First-principles data

compound	system	theory	remark	log10 of the net rate per site in s⁻¹, ignoring competing reactions (150 °C)	log10 of the net rate per site in s⁻¹, ignoring competing reactions (250 °C)	log10 of the net rate per site in s⁻¹, ignoring competing reactions (350 °C)
amorphous SiO2 with 4.1 OH per nm²	reaction O-H* + Hf(MeCp)2Me(OMe) → O-Hf(MeCp)2Me* + MeOH (Hf(MeCp)2Me(OMe) = methoxo(methyl)bis(methylcyclopentadienyl)hafnium) at a full inhibitor layer of butylphosphonic acid (bound by BuPO3H2 + OH* → PC4H10O3* + H2O; 3.4 per nm²), less one molecule per cell,, 1.45 nm² cell, gas at 10 Pa	transition-state theory on optB88-vdW//r2SCAN+rVV10	not checked against measurements; a spectator ligand has slipped on or left its metal; from a constrained structure, not a true saddle; one patch of a glass that a learned potential made; the separated products may be too high; the slab has a lower form; with estimated vibrations	-7.9	-7.2	-6.8